{"formula": "Sc-Ti-W-Al compound Sc2Ti2WAl3", "sg": "I-4m2", "xc": "HSE06", "calculated VBM–CBM gap [eV]": 0.00}
{"formula": "Ta-Nb-Mo compound Ta2NbMo3", "sg": "I4/mmm", "case": "-1.5% biaxial strain in the (001) plane", "xc": "mTASK", "calculated VBM–CBM gap [eV]": 0.00}
{"formula": "SnC2N2Se2", "sg": "P-1", "case": "at 3 GPa", "xc": "DSH", "calculated VBM–CBM gap [eV]": 3.08}
{"formula": "Rb2SeBr6", "sg": "Fm-3m", "case": "on the lattice of Rb2SeCl6", "xc": "PBEsol", "calculated VBM–CBM gap [eV]": 1.24}
{"formula": "Ba-Ti-Bi compound BaTiBi2", "sg": "Cmcm", "xc": "rSCAN", "calculated VBM–CBM gap [eV]": 0.00}
{"formula": "Hf2CoSi2", "sg": "C2/m", "xc": "PBEsol+DMFT", "calculated VBM–CBM gap [eV]": 0.00}
{"formula": "Ba2CaB2Se6", "sg": "C2/m", "xc": "HSE06", "calculated VBM–CBM gap [eV]": 2.61}
{"formula": "C10H5Cl2NO2", "sg": "P-1", "case": "at 2 GPa", "xc": "mBJ", "calculated VBM–CBM gap [eV]": 3.27}
{"formula": "K3AuS2 (potassium gold sulfide)", "sg": "R32", "xc": "HSE12s", "calculated VBM–CBM gap [eV]": 2.35}
{"formula": "In3Al3As5Sb", "sg": "P3m1", "case": "on the lattice of In3Al3P5Sb", "xc": "r2SCAN", "calculated VBM–CBM gap [eV]": 0.16}
{"formula": "C2H6Hg", "sg": "P21/c", "case": "at 1 GPa", "xc": "HSE06+D3", "calculated VBM–CBM gap [eV]": 5.33}
{"formula": "Ga7AlP4As4", "sg": "R3m", "xc": "r2SCAN", "calculated VBM–CBM gap [eV]": 1.52}